{"compound": "a-In-Zn-O (cation ratio In:Zn = 1:3)", "system": "O atom (bonded to 1 In and 4 Zn at 1.98 to 2.40 Å), pristine, quenched model 2", "method": "r2SCAN with semicore states", "remark": "such values missed their lab check; a learned potential made the glass", "¹⁷O quadrupole coupling C_Q (eQV_zz/h) [MHz]": 2.23}
{"compound": "InGaZnO₄ (amorphous, low density, 4.75 g/cm³)", "system": "O atom (bonded to 2 In and 1 Ga; 3.99 Å from the defect) at interstitial H (charge -1; as a hydroxyl; nearest metals Ga at 2.4 Å, Zn at 2.6 Å, In at 2.6 Å, Ga at 3.0 Å and Ga at 3.1 Å)", "method": "r²SCAN", "remark": "such values missed their lab check; a learned potential made the glass; metals trap two of the electrons, and in HSE06 such forms are almost never as stable as charge +1; includes a lasting rearrangement of the glass", "¹⁷O quadrupole coupling C_Q (eQV_zz/h) [MHz]": 3.87, "quadrupole asymmetry parameter η": 0.72}
{"compound": "amorphous mixed oxide of indium, gallium and zinc in the atomic proportions 1:1:2", "system": "O atom (bonded to 2 In and 1 Zn; 2.93 Å from the defect) at interstitial H (charge -1; as a hydroxyl; nearest metals Ga at 2.3 Å, Zn at 2.4 Å, Zn at 2.5 Å, Zn at 2.5 Å and In at 3.1 Å)", "method": "r²SCAN", "remark": "such values missed their lab check; a learned potential made the glass; it may ionize in a larger cell; metals trap two of the electrons, and in HSE06 such forms are almost never as stable as charge +1", "¹⁷O quadrupole coupling C_Q (eQV_zz/h) [MHz]": 5.76, "quadrupole asymmetry parameter η": 0.31}
{"compound": "amorphous mixed oxide of indium, gallium and zinc in the atomic proportions 2:1:1", "system": "O atom (bonded to 3 In and 1 Ga; to 2 In and 1 Ga without the defect; 2.76 Å from the defect) at interstitial H (charge -1; as H on metal; nearest metals In at 1.9 Å, In at 2.0 Å, Ga at 3.2 Å, Ga at 3.3 Å and In at 3.3 Å)", "method": "HSE06 on r2SCAN geometries", "remark": "such values missed their lab check; a learned potential made the glass; usually not the lowest form at this charge", "¹⁷O quadrupole coupling C_Q (eQV_zz/h) [MHz]": 3.16}
{"compound": "amorphous In-Ga-Zn oxide (In:Ga:Zn = 1:4:1)", "system": "O atom (neighbours Ga at 1.85 Å (which has 3 O), Zn at 1.95 Å (4 O), In at 2.06 Å (6 O); 3.23 Å from the defect) at an O vacancy (charge 0; the missing O was bonded to 3 Ga; nearest metals Ga at 1.4 Å, Ga at 1.6 Å, Ga at 2.1 Å, Ga at 2.8 Å and Ga at 3.4 Å)", "method": "LAK on r2SCAN geometries", "remark": "such values missed their lab check; a learned potential made the glass", "¹⁷O quadrupole coupling C_Q (eQV_zz/h) [MHz]": 4.83, "quadrupole asymmetry parameter η": 0.65}
{"compound": "a-In-Ga-O (cation ratio In:Ga = 3:1)", "system": "O atom (bonded to 2 In and 1 Ga; 3.55 Å from the defect) at an O vacancy (charge 0; the missing O was bonded to 3 In; nearest metals In at 1.8 Å, In at 2.2 Å, In at 2.3 Å, In at 2.8 Å and Ga at 3.8 Å)", "method": "r²SCAN", "remark": "such values missed their lab check; a learned potential made the glass; the sign means little, as η is near 1", "¹⁷O quadrupole coupling C_Q (eQV_zz/h) [MHz]": 3.43, "quadrupole asymmetry parameter η": 0.92}
{"compound": "amorphous In₂O₃", "system": "O atom (bonded to 3 In at 2.05 to 2.08 Å), pristine, quenched model 2", "method": "r²SCAN", "remark": "such values missed their lab check; a learned potential made the glass", "¹⁷O quadrupole coupling C_Q (eQV_zz/h) [MHz]": 4.83, "quadrupole asymmetry parameter η": 0.48}
{"compound": "amorphous mixed oxide of indium, gallium and zinc in the atomic proportions 3:1:2", "system": "O atom (bonded to 1 In, 2 Ga and 1 Zn at 1.85 to 2.36 Å), pristine, quenched model 6", "method": "r2SCAN with semicore states", "remark": "such values missed their lab check; a learned potential made the glass", "¹⁷O quadrupole coupling C_Q (eQV_zz/h) [MHz]": -2.68}
{"compound": "amorphous In-Ga-Zn oxide (In:Ga:Zn = 3:2:1)", "system": "O atom (bonded to 1 In, 2 Ga and 1 Zn; 3.64 Å from the defect) at interstitial H (charge -1; as a hydroxyl; nearest metals Zn at 2.6 Å, Ga at 2.6 Å, In at 2.8 Å, Ga at 2.9 Å and Zn at 3.3 Å)", "method": "HSE06 on r2SCAN geometries", "remark": "such values missed their lab check; a learned potential made the glass; metals trap two of the electrons, and in HSE06 such forms are almost never as stable as charge +1; includes a lasting rearrangement of the glass", "¹⁷O quadrupole coupling C_Q (eQV_zz/h) [MHz]": 3.16}
{"compound": "amorphous Ga2O3", "system": "O atom (neighbours Ga at 1.85 Å (which has 5 O), Ga at 1.88 Å (4 O), Ga at 1.90 Å (4 O); 2.42 Å from the defect) at an O vacancy holding one H (charge -1; as H on metal; the missing O was bonded to 4 Ga; nearest metals Ga at 1.9 Å, Ga at 2.1 Å, Ga at 2.2 Å, Ga at 2.3 Å and Ga at 3.2 Å)", "method": "LAK on r2SCAN geometries", "remark": "such values missed their lab check; a learned potential made the glass; metals trap two of the electrons, and in HSE06 such forms are almost never as stable as charge +1", "¹⁷O quadrupole coupling C_Q (eQV_zz/h) [MHz]": 7.04, "quadrupole asymmetry parameter η": 0.15}
{"compound": "a-In-Ga-O (cation ratio In:Ga = 1:1)", "system": "O atom (bonded to 3 In and 1 Ga; 2.78 Å from the defect) at an O vacancy (charge 0; the missing O was bonded to 3 In and 1 Ga; nearest metals Ga at 1.7 Å, In at 2.0 Å, In at 2.5 Å, In at 2.7 Å and In at 3.2 Å)", "method": "LAK on r2SCAN geometries", "remark": "such values missed their lab check; a learned potential made the glass; it may ionize in a larger cell", "¹⁷O quadrupole coupling C_Q (eQV_zz/h) [MHz]": -1.32}
{"compound": "a-In-Ga-O (cation ratio In:Ga = 2:1)", "system": "O atom (bonded to 2 In and 1 Ga at 1.81 to 2.15 Å), pristine, quenched model 1", "method": "r2SCAN with semicore states", "remark": "such values missed their lab check; a learned potential made the glass", "¹⁷O quadrupole coupling C_Q (eQV_zz/h) [MHz]": 6.15}
{"compound": "amorphous In-Ga-Zn oxide (In:Ga:Zn = 5:1:6)", "system": "O atom (bonded to 3 In and 1 Ga; 3.44 Å from the defect) at interstitial H (charge +1; as a hydroxyl; nearest metals Zn at 2.2 Å, Zn at 2.3 Å, Zn at 2.4 Å, In at 2.8 Å and In at 2.9 Å)", "method": "LAK on r2SCAN geometries", "remark": "such values missed their lab check; a learned potential made the glass", "¹⁷O quadrupole coupling C_Q (eQV_zz/h) [MHz]": 3.26}
{"compound": "amorphous In-Ga-Zn oxide (In:Ga:Zn = 5:1:3)", "system": "O atom (bonded to 4 In; 3.70 Å from the defect) at an O vacancy (charge 0; the missing O was bonded to 3 In; nearest metals In at 2.0 Å, Zn at 2.2 Å, In at 2.4 Å, In at 2.5 Å and In at 2.9 Å)", "method": "LAK on r2SCAN geometries", "remark": "such values missed their lab check; a learned potential made the glass; the structure isn't a minimum in HSE06; it may ionize in a larger cell", "¹⁷O quadrupole coupling C_Q (eQV_zz/h) [MHz]": 3.85}
{"compound": "amorphous In-Ga oxide (In:Ga = 1:5)", "system": "O atom (bonded to 3 Ga; 3.21 Å from the defect) at interstitial H (charge -1; as a hydroxyl; nearest metals Ga at 2.3 Å, Ga at 2.4 Å, In at 2.6 Å, Ga at 2.8 Å and Ga at 3.0 Å)", "method": "r²SCAN", "remark": "such values missed their lab check; a learned potential made the glass; metals trap two of the electrons, and in HSE06 such forms are almost never as stable as charge +1", "¹⁷O quadrupole coupling C_Q (eQV_zz/h) [MHz]": 4.36, "quadrupole asymmetry parameter η": 0.55}
{"compound": "amorphous mixed oxide of indium, gallium and zinc in the atomic proportions 10:1:1", "system": "O atom (bonded to 3 In and 1 Zn at 1.92 to 2.20 Å), pristine, quenched model 4", "method": "r2SCAN with semicore states", "remark": "such values missed their lab check; a learned potential made the glass", "¹⁷O quadrupole coupling C_Q (eQV_zz/h) [MHz]": -2.20}
{"compound": "amorphous mixed oxide of indium, gallium and zinc in the atomic proportions 4:2:3", "system": "O atom (bonded to 3 In and 1 Zn; 3.77 Å from the defect) at interstitial H (charge -1; as a hydroxyl; nearest metals Zn at 2.7 Å, Ga at 2.7 Å, Zn at 2.7 Å, In at 2.8 Å and In at 3.0 Å)", "method": "r²SCAN", "remark": "such values missed their lab check; a learned potential made the glass; metals trap two of the electrons, and in HSE06 such forms are almost never as stable as charge +1; includes a lasting rearrangement of the glass", "¹⁷O quadrupole coupling C_Q (eQV_zz/h) [MHz]": 2.13, "quadrupole asymmetry parameter η": 0.42}
{"compound": "amorphous mixed oxide of indium, gallium and zinc in the atomic proportions 1:3:6", "system": "O atom (bonded to 2 Ga and 2 Zn at 1.90 to 2.21 Å), pristine, quenched model 4", "method": "r2SCAN with semicore states", "remark": "such values missed their lab check; a learned potential made the glass", "¹⁷O quadrupole coupling C_Q (eQV_zz/h) [MHz]": 4.21}
{"compound": "a-In-Zn-O (cation ratio In:Zn = 1:1)", "system": "O atom (bonded to 1 In and 3 Zn; 3.01 Å from the defect) at an O vacancy (charge +2; the missing O was bonded to 3 In and 1 Zn; nearest metals Zn at 2.1 Å, In at 2.4 Å, In at 2.6 Å, In at 2.7 Å and Zn at 2.8 Å)", "method": "LAK on r2SCAN geometries", "remark": "such values missed their lab check; a learned potential made the glass", "¹⁷O quadrupole coupling C_Q (eQV_zz/h) [MHz]": 3.80}
{"compound": "amorphous In-Zn oxide (In:Zn = 1:5)", "system": "O atom (bonded to 1 In and 3 Zn at 1.97 to 2.06 Å), defect-free, quenched sample 1", "method": "r²SCAN", "remark": "such values missed their lab check; a learned potential made the glass; the sign means little, as η is near 1", "¹⁷O quadrupole coupling C_Q (eQV_zz/h) [MHz]": -2.26, "quadrupole asymmetry parameter η": 0.93}
{"compound": "amorphous mixed oxide of indium, gallium and zinc in the atomic proportions 4:1:1", "system": "O atom (bonded to 3 In and 1 Ga at 1.86 to 2.59 Å), pristine, quenched model 4", "method": "r²SCAN", "remark": "such values missed their lab check; a learned potential made the glass", "¹⁷O quadrupole coupling C_Q (eQV_zz/h) [MHz]": -3.24, "quadrupole asymmetry parameter η": 0.80}
{"compound": "amorphous mixed oxide of indium, gallium and zinc in the atomic proportions 3:1:1", "system": "O atom (bonded to 3 In and 1 Zn; 2.86 Å from the defect) at an O vacancy (charge +2; the missing O was bonded to 3 In and 1 Ga; nearest metals Ga at 2.1 Å, In at 2.5 Å, In at 2.5 Å, In at 2.7 Å and In at 3.3 Å)", "method": "LAK on r2SCAN geometries", "remark": "such values missed their lab check; a learned potential made the glass", "¹⁷O quadrupole coupling C_Q (eQV_zz/h) [MHz]": 1.94}
{"compound": "amorphous mixed oxide of indium, gallium and zinc in the atomic proportions 2:1:3", "system": "O atom (neighbours Ga at 1.87 Å (which has 4 O), Zn at 1.91 Å (5 O), Zn at 2.15 Å (3 O), In at 2.37 Å (5 O); 3.12 Å from the defect) at an O vacancy holding one H (charge -1; as H on metal; the missing O was bonded to 2 In, 1 Ga and 1 Zn; nearest metals In at 2.1 Å, Zn at 2.1 Å, Ga at 2.1 Å, In at 2.2 Å and Zn at 3.3 Å)", "method": "LAK on r2SCAN geometries", "remark": "such values missed their lab check; a learned potential made the glass; metals trap two of the electrons, and in HSE06 such forms are almost never as stable as charge +1; includes a lasting rearrangement of the glass", "¹⁷O quadrupole coupling C_Q (eQV_zz/h) [MHz]": 2.44, "quadrupole asymmetry parameter η": 0.10}
{"compound": "amorphous mixed oxide of indium, gallium and zinc in the atomic proportions 1:2:1", "system": "O atom (bonded to 1 In, 2 Ga and 1 Zn; 2.88 Å from the defect) at an O vacancy holding one H (charge +1; as H on metal; the missing O was bonded to 1 In, 2 Ga and 1 Zn; nearest metals Ga at 1.8 Å, Ga at 2.1 Å, In at 2.2 Å, Zn at 2.4 Å and Zn at 3.6 Å)", "method": "LAK on r2SCAN geometries", "remark": "such values missed their lab check; a learned potential made the glass", "¹⁷O quadrupole coupling C_Q (eQV_zz/h) [MHz]": 1.98}
{"compound": "amorphous mixed oxide of indium, gallium and zinc in the atomic proportions 1:3:2", "system": "O atom (bonded to 2 Ga and 1 Zn at 1.83 to 1.96 Å) (the higher in coupling of 2 such), pristine, quenched model 7", "method": "r²SCAN", "remark": "such values missed their lab check; a learned potential made the glass", "¹⁷O quadrupole coupling C_Q (eQV_zz/h) [MHz]": 5.12, "quadrupole asymmetry parameter η": 0.63}